DFT results

rev-vdW-DF2//r²SCAN+rVV10 predicts that a neutral P atom on N's site in clean AlN(0001)-(2×2) surface with Al adatoms (1.00 nm² cell) (remark: r2SCAN+rVV10 missed its lab check; includes a rearrangement of the surface) has a segregation energy from the sixth atomic layer to the fourth atomic layer (negative if favourable) of -0.57 eV.